DFT results

With DD-RSH-CAM, we obtain for Ru in an interstitial position in orthorhombic Si2CN4 (Aea2, No. 41) a distance from the Ru atom to its nearest neighbour, N (charge +3) of 2.04 Å, a distance from the Ru atom to its nearest neighbour, N (charge +2) of 2.12 Å, a distance from the Ru atom to its nearest neighbour, N (charge +1) of 2.19 Å, a distance from the Ru atom to its nearest neighbour, N (charge 0) of 2.07 Å, a distance from the Ru atom to its nearest neighbour, C (charge -1) of 1.96 Å and a distance from the Ru atom to its nearest neighbour, C (charge -2) of 1.90 Å.